Simulation summary

Compound & Symmetry & System & Theory & Remark & Biaxial strain coefficient of the formation energy, (001) plane, tensile strain positive, charge state q = 0 [meV/%] & dE_f/dε (uniaxial stress ∥ [100], tensile ε > 0, q = 0) [meV/%] \\
\hline
monoclinic HfO2 & P21/c & Fe on Hf's site, in its lowest form at each charge & r2SCAN & the spin is unsure; the supercell may bias an open shell's anisotropy; not checked against measurements & 110 & 23 \\